{"formula": "H_i in low-density a-InGaZnO4 (ρ = 5.24 g/cm³)", "case": "independent structural model 5 with 168 atoms", "xc": "HSE06 (relaxed in HSE06)", "remark": "a learned potential made the glass; the activation energy is too high, to judge by measurements", "effective long-range hopping barrier with the deepest site as energy zero, charge +1 [eV]": 1.28}